Crystal	Space group	System	Theory	ΔEf [eV atom⁻¹]
ThCH	C2/m	NSP calculation	DFT-r2SCAN	-0.43
Pt₃K₂Sb	P1̄	-	r²SCAN+rVV10	-0.39